{"formula": "monoclinic Mg4CuIn", "sg": "C2/c", "case": "(001)-oriented surface, 9.9 Å thick layer", "xc": "DFT-r2SCAN", "mean distance to the nearest neighbour [Å]": 2.668, "distance between the film's outermost nuclei [Å]": 9.179, "shortest distance between two atoms [Å]": 2.440}
{"formula": "trigonal NaTi2Cl6", "sg": "P-31m", "case": "neutral Na-on-Ti antisite, 27-atom host supercell", "xc": "DFT-r2SCAN", "net spin moment of the cell [μB]": 6, "largest spin moment on one atom [μB]": 1.108}
{"formula": "Nb2CSi", "sg": "P63/mmc", "case": "Hf substituting for Nb, 1 in 16", "xc": "DFT-HSE06", "substitution energy [eV]": -0.20}
{"formula": "2H-SnS2", "sg": "P-3m1", "case": "sheet, 2 layers", "xc": "PBEsol+D3", "electron effective mass [electron masses]": 0.38}